WC-type ZrS (space group P-6m2)
functional: GGA-PBEsol
calculated band gap: 0.00 eV
measured: ZrS (NaCl type, Fm-3m): band gap 0 eV (a metal, no gap)

HfZrNbS6 (space group Cm)
functional: GGA-PBE
calculated band gap: 0.00 eV

greenockite (CdS)
functional: HSE
calculated band gap: 2.30 eV
measured: band gap 2.4 eV (bulk)

zinc blende GaP
functional: HSE
calculated band gap: 2.37 eV
measured: band gap 2.3 eV (zincblende, 300 K)